Co2Zr3Si4 (C2/m), Hf substituting for Zr (13-fold site), 1 in 9 by r²SCAN+SOC → density of states within about 0.4 eV of the Fermi level 0.561 states/eV per atom